Simulation summary

| Formula | Space group | Functional | Remark | Result |
|---|---|---|---|---|
| tetragonal Be8MgC3N2 | I-4m2 | r2SCAN+rVV10 | - | mass per unit volume 2.57 g cm⁻³; E_compound − E_competing phases 36 meV/atom; cohesive energy of the solid 5.29 eV/atom |
| Ba2MnAuTe2F3 | C2/m | r2SCAN+rVV10 | - | shear modulus G 16 GPa; tensile modulus 42 GPa |
| cubic Ta3CrN6 | Ia-3 | r2SCAN | - | volume per atom 11.3 Å3/atom |
| GdIn2O4 | P21/m | r2SCAN | the magnetic order is undecided | maximum local magnetic moment 6.87 μB; saturation magnetisation μ_0M_s 0.16 T; absolute spin polarisation at the Fermi level 2 %; E(lowest non-FM order) − E(FM) -2 meV per magnetic atom |
| LaMnNi2 | P-4m2 | r2SCAN | - | mass per unit volume 7.25 g cm⁻³; E_compound − E_competing phases 13 meV/atom; cohesive energy of the solid 4.38 eV/atom |
| tetragonal VIn2Li5S8 | P-42m | GW (G0W0 from r2SCAN) | - | calculated bandgap energy 3.21 eV |
| Sr3RhO5 | C2/c | r2SCAN | - | volume per atom 14.6 Å3/atom |
| Fe3Co4In | Im-3m | r2SCAN | - | ΔHf -0.04 eV/atom |
| rhombohedral InCo2AgTe6 | R-3m | r2SCAN+rVV10 | - | magnetic moment per atom 0.00 Bohr magnetons per atom |
| orthorhombic NiCuO3 | Imm2 | r2SCAN | - | mass per unit volume 6.28 g cm⁻³; cohesive energy of the solid 4.17 eV/atom; N(EF) 0.321 per eV per atom |
| monoclinic B5C2 | C2 | r2SCAN | - | mass per unit volume 2.70 g cm⁻³; E_compound − E_competing phases 59 meV/atom; cohesive energy of the solid 6.65 eV/atom |
| monoclinic Cu2CSe3 | P2 | r2SCAN+rVV10 | - | volume per atom 17.8 Å3/atom |
| trigonal In4NiC2 | P-3 | r2SCAN | - | ΔHf -0.05 eV/atom |
| tetragonal Al2MoTi3 | P4/mmm | r2SCAN | - | mass per unit volume 5.05 g cm⁻³; E_compound − E_competing phases 51 meV/atom; cohesive energy of the solid 4.84 eV/atom; N(EF) 0.55 per eV per atom |
| Cu3SiTe | Cmcm | r2SCAN+rVV10 | - | volume per atom 15.9 Å3/atom |
| tetragonal GaFe3N4 | I-42m | r2SCAN | - | net moment per magnetic atom from an unconstrained noncollinear calculation 0.00 μB |